Computed values

tetragonal AgCaFTe [#129]
functional: r²SCAN
remark: doubtful
hole mass (harmonic mean over directions): 0.503 m_e

monoclinic Al₈AsN₄P₂Sb [#8]
functional: HSE06
calculated band gap: 0.00 eV

tetragonal AlFeRh₂ [#123], on the lattice of FeRh2In
functional: PBEsol
net moment: 1.07 μB/atom

trigonal AlGeHSr [#156], +2% biaxial strain in the (10-10) plane
functional: PBEsol
energy relative to the unstrained cell: 4.585 meV/atom
mean in-plane stress, positive in tension: 1.955 GPa

monoclinic Ge₆Se₅Te [#12], -1% uniaxial strain along [010]
functional: r²SCAN
energy relative to the unstrained cell: 0.497 meV/atom
uniaxial stress, positive in tension: -0.723 GPa

rhombohedral Au₂GaPdSc₄ [#166]
functional: HSE06
density of states within about 0.2 eV of the Fermi level: 0.500 states/eV per atom

CaFeSb2O6 [R3]
functional: MACE-MPA-0 (machine-learned potential)
elastic constant C44: 43.47 GPa
Poisson's ratio (Hill average): 0.329
longitudinal speed of sound in a polycrystal: 4.963 km/s
transverse speed of sound in a polycrystal: 2.507 km/s
elastic Debye temperature: 349.9 K

tetragonal CdO₈SrW₂ [#82]
functional: HSE06+BSE
binding energy of the lowest direct exciton: 0.700 eV
energy of the lowest bright exciton: 3.916 eV
refractive index at 589 nm with excitons: 2.076

hexagonal CuNi₅ [#187], +1.5% biaxial strain in the (0001) plane
functional: r²SCAN
density of states within about 0.2 eV of the Fermi level: 1.216 states/eV per atom
spin polarisation near the Fermi level: -75.47 %
largest spin moment on one atom: 0.778 μB
orbital moment of the most magnetic element: 0.053 μB
energy relative to the unstrained cell: 5.782 meV/atom
mean in-plane stress, positive in tension: 5.631 GPa

orthorhombic AgCdCuSe₂SiTe₂ [#39]
functional: HSE06
energy of formation: -0.38 eV/atom

As₄S₃Te₃, 2D sheet, -1.5% biaxial strain in its plane
functional: PBEsol
mean electron mass: 0.25 m_e

LuBiSi2O7 [C2]
functional: B3PW91
calculated smallest direct gap: 5.330 eV
median energy of the optical transitions: 11.15 eV

rhombohedral CoPd₂Sc₄Zn [#166]
functional: HSE06
volume: 17.5 Å³/atom

triclinic Ga₂S₂SeTeZn [#1], -0.8% uniaxial strain along [001]
functional: RS-DDH
calculated band gap: 2.40 eV

In4AlP4As [I-4m2]
functional: PBEsol
hole mass (harmonic mean over directions): 0.144 m_e

cubic AlMoNiTa [#216]
functional: PET-OMat-S (machine-learned potential)
bulk modulus: 184 GPa

rhombohedral F₆HgPt [#148]
functional: AM05
calculated smallest direct gap: 1.748 eV

tetragonal MoNbTaW [#93]
functional: TM
density of states within about 0.4 eV of the Fermi level: 0.747 states/eV per atom

C14H8N2 [P21], at 1.5 GPa
functional: PBEsol+D3(BJ)
remark: doubtful: this method may have relaxed the cell to another structure than the given one
hole mass (harmonic mean over directions): 2.204 m_e

La3SiN [Cmcm]
functional: MACE-MPA-0 (machine-learned potential)
remark: doubtful: it relaxed to a cell whose proportions differ from the given one's by over 8%
shear modulus (Hill average): 25.14 GPa
Young's modulus (Hill average): 65.59 GPa
Poisson's ratio (Hill average): 0.304
longitudinal speed of sound in a polycrystal: 3.800 km/s
transverse speed of sound in a polycrystal: 2.015 km/s
elastic Debye temperature: 230.5 K

trigonal SSe₇Ti₂W₂ [#156]
functional: r²SCAN+D3(BJ)
density of states within about 0.4 eV of the Fermi level: 0.258 states/eV per atom

InAlPSb [P-4m2], on the lattice of GaAlPSb
functional: PET-OMAD-S (machine-learned potential)
elastic constant C44: 23.02 GPa
Poisson's ratio (Hill average): 0.394
longitudinal speed of sound in a polycrystal: 4.883 km/s
transverse speed of sound in a polycrystal: 2.047 km/s
elastic Debye temperature: 238.2 K

trigonal IInY [#164]
functional: HSE06+D3(BJ)
calculated band gap: 0.00 eV

orthorhombic Pb₈SSe₅Te₂ [#22]
functional: LDA
calculated band gap: 0.26 eV

trigonal Hf₅Mo₄ [#164]
functional: HISS
volume: 19.0 Å³/atom

cubic MnO₆Sr₂Ta [#225]
functional: r²SCAN
density: 6.720 g/cm³
mean distance to the nearest neighbour: 2.145 Å
lattice constant a: 7.943 Å
mean distance from the Mn site to its 6 nearest neighbours: 1.994 Å

WPd7 [Fm-3m]
functional: EAM (force field)
lowest optical phonon at the zone centre (negative if imaginary): 61.20 cm⁻¹

cubic BaO₈Sc₄Sr [#216]
functional: G0W0+BSE
binding energy of the lowest direct exciton: 0.954 eV
energy of the lowest bright exciton: 5.140 eV
refractive index at 589 nm with excitons: 1.997

cubic AlNbO₆Pb₂ [#225]
functional: PBEsol
hole mass (harmonic mean over directions): 0.421 m_e
shear modulus (Hill average): 95.65 GPa
Young's modulus (Hill average): 244.9 GPa
elastic constant C11: 292.2 GPa
elastic constant C12: 132.4 GPa

Na3PO4 [I-42m], on the lattice of Ag3PO4
functional: r²SCAN
hole mass (harmonic mean over directions): 5.304 m_e

orthorhombic AgCu₃ [#59]
functional: PBEsol
lowest optical phonon at the zone centre (negative if imaginary): 85.65 cm⁻¹

CsRbMg2Bi2 [P4mm]
functional: r²SCAN
remark: without LO-TO splitting
top optical phonon: 242 cm-1